DFT results

Crystal  System  Theory  Remark  ²⁹Si A-tensor principal component of least magnitude [MHz]  Median-magnitude eigenvalue of A(²⁹Si) [MHz]  Largest-magnitude principal value of the ²⁹Si hyperfine tensor [MHz]
4H-SiC  complex formed by a substitutional Mg impurity at the Si site and a substitutional Sc impurity at the Si site (MgSi–ScSi), 4H polytype, charge -1, spin 1, on the hexagonal site of Si and the quasi-cubic site of Si, about C1 symmetry, nucleus: Si with 4 C at 1.85 to 1.89 Å, 3.44 Å from the atom with the most spin  DFT-HSE06  the ground state is unsure; the isotropic part lacks core polarization  13.9  15.4  16.1